- AgCu$_2$NbTe$_4$ (#111): HSE theoretical minimum vertical gap between the valence and conduction bands 2.00 eV, theoretical SOC-corrected band gap 1.32 eV